Computed values

monoclinic Tl2TcCl2F4 (space group No. 12); r2SCAN meta-GGA; distance between the nearest technetium and fluorine atoms 1.94 Å; distance between the nearest technetium and chlorine atoms 2.37 Å; distance between the nearest thallium and fluorine atoms 2.86 Å
orthorhombic ScHfIr4Si2 (space group No. 38); r2SCAN meta-GGA; distance between the nearest iridium and silicon atoms 2.43 Å; distance between the nearest hafnium and silicon atoms 2.71 Å; distance between the nearest scandium and silicon atoms 2.73 Å
orthorhombic CaMg2Au (space group No. 63); r2SCAN meta-GGA; distance between the nearest magnesium and gold atoms 2.81 Å; distance between the nearest calcium and gold atoms 3.08 Å
Y4RhAu3 (space group P4/mmm); r2SCAN meta-GGA; distance between the nearest yttrium and rhodium atoms 3.00 Å; distance between the nearest yttrium and gold atoms 3.09 Å
monoclinic LaCo2Sn2 (space group No. 12); r2SCAN meta-GGA; distance between the nearest cobalt and tin atoms 2.58 Å; distance between the nearest lanthanum and cobalt atoms 3.30 Å
trigonal Nb4W3Mo2 (space group No. 164); r2SCAN meta-GGA; distance between the nearest tungsten and molybdenum atoms 2.70 Å; distance between the nearest niobium and molybdenum atoms 2.76 Å; distance between the nearest niobium and tungsten atoms 2.78 Å
hexagonal Tc3Pt (space group No. 194); r2SCAN meta-GGA; smallest technetium–technetium separation d_min 2.60 Å; distance between the nearest technetium and platinum atoms 2.75 Å
orthorhombic LiAgCu2O2 (space group No. 72); r2SCAN meta-GGA; distance between the nearest copper and oxygen atoms 1.85 Å; distance between the nearest lithium and oxygen atoms 2.00 Å; distance between the nearest silver and oxygen atoms 2.22 Å
Mg4Pt15Al (space group P4/mmm); r2SCAN meta-GGA; distance between the nearest platinum and aluminum atoms 2.73 Å; smallest platinum–platinum separation d_min 2.73 Å; distance between the nearest magnesium and platinum atoms 2.77 Å
triclinic C10H8N2O (space group No. 2); r²SCAN+rVV10; distance between the nearest carbon and hydrogen atoms 1.08 Å; distance between the nearest carbon and nitrogen atoms 1.16 Å; distance between the nearest carbon and oxygen atoms 1.35 Å; smallest carbon–carbon separation d_min 1.36 Å
C5H6N4O (space group P21/c); r²SCAN+rVV10; distance between the nearest hydrogen and oxygen atoms 1.00 Å; distance between the nearest hydrogen and nitrogen atoms 1.01 Å; distance between the nearest carbon and hydrogen atoms 1.08 Å; distance between the nearest carbon and nitrogen atoms 1.30 Å
CsPtIO6 (space group P312); r2SCAN meta-GGA; distance between the nearest iodine and oxygen atoms 1.91 Å; distance between the nearest platinum and oxygen atoms 2.01 Å; distance between the nearest cesium and oxygen atoms 3.04 Å
hexagonal TiCoGe (space group No. 189); r2SCAN meta-GGA; distance between the nearest cobalt and germanium atoms 2.38 Å; distance between the nearest titanium and germanium atoms 2.61 Å
monoclinic Na2HgNiF6 (space group No. 14); r²SCAN+U; distance between the nearest nickel and fluorine atoms 1.99 Å; distance between the nearest mercury and fluorine atoms 2.24 Å; distance between the nearest sodium and fluorine atoms 2.26 Å
monoclinic Ca3MgP (space group No. 11); r²SCAN+rVV10; distance between the nearest calcium and phosphorus atoms 2.90 Å; smallest magnesium–magnesium separation d_min 3.24 Å
orthorhombic NaW2O2Cl6 (space group No. 44); r²SCAN+U+rVV10; distance between the nearest tungsten and oxygen atoms 1.88 Å; distance between the nearest tungsten and chlorine atoms 2.35 Å; distance between the nearest sodium and chlorine atoms 2.98 Å
tetragonal ZrRh5P (space group No. 123); r2SCAN meta-GGA; distance between the nearest rhodium and phosphorus atoms 2.38 Å; distance between the nearest zirconium and rhodium atoms 2.76 Å
triclinic Rb2Cu2NiCl6 (space group No. 2); r²SCAN+U+rVV10; distance between the nearest copper and chlorine atoms 2.17 Å; distance between the nearest nickel and chlorine atoms 2.40 Å; distance between the nearest rubidium and chlorine atoms 3.22 Å
monoclinic BaNi2Sn2 (space group No. 12); r2SCAN meta-GGA; distance between the nearest nickel and tin atoms 2.51 Å; distance between the nearest barium and nickel atoms 3.34 Å
Y5ScZn4 (space group Pmmm); r2SCAN meta-GGA; distance between the nearest yttrium and zinc atoms 3.06 Å; smallest scandium–scandium separation d_min 3.34 Å
orthorhombic Ba3Ga2SnSi (space group No. 44); r2SCAN meta-GGA; smallest gallium–gallium separation d_min 2.46 Å; distance between the nearest gallium and silicon atoms 2.59 Å; distance between the nearest gallium and tin atoms 2.71 Å; distance between the nearest barium and gallium atoms 3.44 Å; distance between the nearest barium and tin atoms 3.55 Å
h-BN-type ZnO; r2SCAN meta-GGA; distance between the nearest zinc and oxygen atoms 1.97 Å
trigonal SrSn(SO4)2 (space group No. 147); r2SCAN meta-GGA; distance between the nearest sulfur and oxygen atoms 1.47 Å; distance between the nearest tin and oxygen atoms 2.47 Å; distance between the nearest strontium and oxygen atoms 2.66 Å
monoclinic C7H3CdNO4 (space group No. 14); r²SCAN+rVV10; distance between the nearest carbon and hydrogen atoms 1.08 Å; distance between the nearest carbon and oxygen atoms 1.24 Å; distance between the nearest carbon and nitrogen atoms 1.33 Å; smallest carbon–carbon separation d_min 1.38 Å; distance between the nearest cadmium and oxygen atoms 2.24 Å
monoclinic HfTaNb2C4 (space group No. 10); r2SCAN meta-GGA; distance between the nearest niobium and carbon atoms 2.24 Å; distance between the nearest tantalum and carbon atoms 2.24 Å; distance between the nearest hafnium and carbon atoms 2.27 Å
tetragonal LaCo4Ga8 (space group No. 139); r2SCAN meta-GGA; smallest cobalt–cobalt separation d_min 2.53 Å; distance between the nearest cobalt and gallium atoms 2.54 Å; distance between the nearest lanthanum and gallium atoms 3.04 Å
orthorhombic Hf2RuPt (space group No. 63); r2SCAN meta-GGA; distance between the nearest hafnium and platinum atoms 2.74 Å; distance between the nearest hafnium and ruthenium atoms 2.76 Å
cubic Sr12Ag6In (space group No. 204); r2SCAN meta-GGA; smallest silver–silver separation d_min 2.77 Å; distance between the nearest strontium and silver atoms 3.18 Å; distance between the nearest strontium and indium atoms 3.90 Å
Na2DyIO6 (space group P21/c); r2SCAN meta-GGA; distance between the nearest iodine and oxygen atoms 1.87 Å; distance between the nearest dysprosium and oxygen atoms 2.22 Å; distance between the nearest sodium and oxygen atoms 2.38 Å
BaIn2Sn3 (space group C2/m); r2SCAN meta-GGA; smallest tin–tin separation d_min 2.93 Å; distance between the nearest indium and tin atoms 3.00 Å; distance between the nearest barium and tin atoms 3.63 Å
Cu3Au4Al2 (space group C2/m); r2SCAN meta-GGA; distance between the nearest gold and aluminum atoms 2.58 Å; distance between the nearest copper and gold atoms 2.67 Å; distance between the nearest copper and aluminum atoms 2.69 Å
monoclinic La8CoNi2Ir (space group No. 10); r2SCAN meta-GGA; distance between the nearest lanthanum and cobalt atoms 2.71 Å; distance between the nearest lanthanum and nickel atoms 2.77 Å; distance between the nearest lanthanum and iridium atoms 2.84 Å